First-principles data

| Compound | Space group | System | Theory | Remark | Result |
|---|---|---|---|---|---|
| VCr2Mn | F-43m | neutral Mn vacancy, 32-atom cell, from the pure elements | PET-OMat-S (machine-learned potential) | - | energy of formation 2.90 eV |
| CsScHgF6 | P312, #149 | neutral Ne_i center, supercell size: 27 atoms | DD-r2SCANH | - | calculated largest gap near E_F 8.882 eV; calculated energy of the lowest unoccupied state relative to the highest occupied state 8.882 eV |
| SrCaIn2Al2TeSe7 | P1 | - | hybrid DFT (HSE06) | - | mean atomic volume 28.8 A^3/atom |
| RhPd3 | I4/mmm, #139 | (100) facet, film thickness 7.7 Å | PET-OMat-S (machine-learned potential) | - | surface energy per unit area 1.67 J/m² |
| BaPbI | R-3m, #166 | 2D sheet, 2 monolayers | HSE06+D3(BJ) | doubtful | work function φ 4.59 eV |
| InAlS2 | Pnma, #62 | Pb_In center, with 25% lead | r2SCAN+rVV10 | - | lattice parameter a 7.848 angstrom; b-axis length 3.654 angstrom; lattice constant c 12.96 angstrom; mean dopant–neighbour distance over the 2 closest atoms 3.017 angstrom; relative change in volume per atom -2.171 % |
| In6N3PAs2 | P31m, #157 | (10-10) facet, film thickness 17.3 Å | DFT (r2SCAN) | - | mean nearest-neighbor separation 2.260 angstrom; film thickness (nucleus to nucleus) 16.84 angstrom; smallest interatomic separation 2.067 angstrom |
| SmTlS2 | R-3m, #166 | - | DFT (r2SCAN) | doubtful: the cells may be in different spin or electronic states, so their differences needn't come from the stated change | N(E) within ~0.4 eV of E_F 0.814 states/eV per atom; spin polarisation near the Fermi level 84.41 % |
| Nb5Ga4 | P6_3/mcm, #193 | Li_Ga center (9-fold site), 1 out of 16 | DFT-PBEsol | - | N(E) within ~0.4 eV of E_F 0.535 states/eV per atom |
| MgHgPbSiP4 | I-4, #82 | - | PET-OMAD-S+D3(BJ) (machine-learned potential) | - | single-crystal elastic constant C44 35.13 GPa; highest Γ-point phonon frequency of the simulation cell 466.6 cm^-1; ΔH_mix relative to MgHgSi2P4 (I-4) and MgHgPb2P4 (I-4) 5.917 meV per atom; Poisson's ratio (Voigt–Reuss–Hill average) 0.333; polycrystalline longitudinal sound velocity 4.436 km/s; polycrystalline transverse sound velocity 2.220 km/s |
| CaPbO3 | Pnma | (100) surface, 8.9 Å film | DFT (LDA) | - | calculated energy gap 0.68 eV |
| Rb2NaTlF6 | Fm-3m, #225 | - | evGW0@r2SCAN | - | calculated largest gap near E_F 7.805 eV; calculated energy of the lowest unoccupied state relative to the highest occupied state 7.805 eV |